First-principles data

Formula; Space group; Case; Method; Remark; Result
CrSc2N3; I4/mmm; constrained to the Sc2TiN3 lattice; PBEsol; -; "density of states within about 0.2 eV of the Fermi level 0.307 states/eV per atom; spin polarisation near the Fermi level 66.88 %; largest spin moment on one atom 2.322 μB"
Nb4C2SeSTe2; Cm; +1.5% biaxial strain parallel to (100); HSE06+D3(BJ); -; "density of states within about 0.2 eV of the Fermi level 0.121 states/eV per atom; energy relative to the unstrained cell 7.273 meV/atom; mean in-plane stress, positive in tension 4.609 GPa"
TiNb2Mn3; P4/mmm; -; r²SCAN+rVV10; -; "density of states within about 0.2 eV of the Fermi level 0.525 states/eV per atom; spin polarisation near the Fermi level -47.41 %; largest spin moment on one atom 0.521 μB"
NiRu2Mo; P-6m2; pressurized to 6 GPa; PBEsol; -; "density of states within about 0.2 eV of the Fermi level 1.274 states/eV per atom; mean Fermi velocity 3.174 10⁵ m/s; Drude plasma energy (mean over directions) 6.137 eV; Drude plasma energy (in the basal plane) 6.394 eV; Drude plasma energy (along c) 5.588 eV; resistivity times mean free path, ρλ (mean over directions) 5.566 10⁻¹⁶ Ω m²"
Au2BaSi; Pmmn; -; PBEsol; -; "density of states within about 0.2 eV of the Fermi level 0.504 states/eV per atom; shear modulus (Hill average) 11.26 GPa; Young's modulus (Hill average) 31.45 GPa; Poisson's ratio (Hill average) 0.397; longitudinal speed of sound in a polycrystal 2.623 km/s; transverse speed of sound in a polycrystal 1.085 km/s"
Ru5Cr; Cmmm; -; PBEsol; -; "density of states within about 0.2 eV of the Fermi level 1.194 states/eV per atom; shear modulus (Hill average) 175.3 GPa; Young's modulus (Hill average) 446.5 GPa; Poisson's ratio (Hill average) 0.274; longitudinal speed of sound in a polycrystal 6.908 km/s; transverse speed of sound in a polycrystal 3.856 km/s"
AlAgRuMo5; Pmm2; -; rev-vdW-DF2; -; density of states within about 0.2 eV of the Fermi level 0.645 states/eV per atom
La2RhAu; Amm2; -; revTPSS; -; "density of states within about 0.2 eV of the Fermi level 0.636 states/eV per atom; mean Fermi velocity 4.552 10⁵ m/s"
V4MoSc; F-43m; -; AM05+SOC; -; density of states within about 0.2 eV of the Fermi level 1.918 states/eV per atom
NiFePt2Ca4N2; I4/mmm; -0.8% biaxial strain parallel to (001); r2SCAN; -; "density of states within about 0.2 eV of the Fermi level 0.328 states/eV per atom; spin polarisation near the Fermi level 35.31 %; largest spin moment on one atom 2.373 μB; energy relative to the unstrained cell 19.96 meV/atom; mean in-plane stress, positive in tension -1.227 GPa"
AgSn2Te3; Immm; +2% uniaxial strain along [010]; HSE06; -; "density of states within about 0.2 eV of the Fermi level 0.349 states/eV per atom; energy relative to the unstrained cell 2.794 meV/atom; uniaxial stress, positive in tension 1.578 GPa"
CuSrAsF; P4/nmm; -; PBEsol; -; "density of states within about 0.2 eV of the Fermi level 0.364 states/eV per atom; shear modulus (Hill average) 31.79 GPa; Young's modulus (Hill average) 82.40 GPa; elastic constant C11 126.0 GPa; elastic constant C12 37.47 GPa; elastic constant C13 53.26 GPa"
CdSe; Fm-3m; -1% biaxial strain in the (001) plane; r2SCAN; -; "density of states within about 0.2 eV of the Fermi level 0.148 states/eV per atom; energy relative to the unstrained cell 1.939 meV/atom; mean in-plane stress, positive in tension -1.383 GPa; mean Fermi velocity 3.154 10⁵ m/s"
Ag3ScLa2; P4/mmm; -; HSE06; -; "density of states within about 0.2 eV of the Fermi level 0.690 states/eV per atom; shear modulus (Hill average) 19.51 GPa; Young's modulus (Hill average) 52.52 GPa; elastic constant C11 65.29 GPa; elastic constant C12 46.51 GPa; elastic constant C13 53.10 GPa"
V2CSn; P6_3/mmc; constrained to the V2CGe lattice; r2SCAN; -; density of states within about 0.2 eV of the Fermi level 0.603 states/eV per atom
Cu3Si2; R-3m; -; r2SCAN; -; density of states within about 0.2 eV of the Fermi level 0.250 states/eV per atom
LaMg4Ba; F-43m; -; HSE06; -; "density of states within about 0.2 eV of the Fermi level 0.724 states/eV per atom; shear modulus (Hill average) 16.53 GPa; Young's modulus (Hill average) 41.63 GPa; elastic constant C11 48.14 GPa; elastic constant C12 19.12 GPa; elastic constant C44 18.04 GPa"
YAuNi; Imma; on the lattice of YPtNi; PBEsol; -; "density of states within about 0.2 eV of the Fermi level 0.601 states/eV per atom; Drude plasma energy (mean over directions) 3.720 eV; resistivity times mean free path, ρλ (mean over directions) 14.61 10⁻¹⁶ Ω m²"
MgYZn2Pb; I-4m2; -; LDA; -; density of states within about 0.2 eV of the Fermi level 0.242 states/eV per atom
Al2Co4NbTi; Pmm2; -; LAK; doubtful: the average over energy may be far from the value at the Fermi level itself, and can even change the other way; density of states within about 0.2 eV of the Fermi level 0.788 states/eV per atom
MgNiAgIn; F-43m; -; LDA; -; "density of states within about 0.2 eV of the Fermi level 0.387 states/eV per atom; mean Fermi velocity 8.851 10⁵ m/s"
InAu2; Fd-3m; -; MS-PBEl; doubtful; density of states within about 0.2 eV of the Fermi level 0.432 states/eV per atom
RuTa2CN2; Pm; -; MS-PBEl; -; density of states within about 0.2 eV of the Fermi level 0.480 states/eV per atom
Ca2LaLu; P4mm; -; PBEsol; -; "density of states within about 0.2 eV of the Fermi level 1.301 states/eV per atom; mean Fermi velocity 1.644 10⁵ m/s; shear modulus (Hill average) 14.47 GPa; Young's modulus (Hill average) 36.38 GPa; elastic constant C11 49.77 GPa; elastic constant C12 3.83 GPa"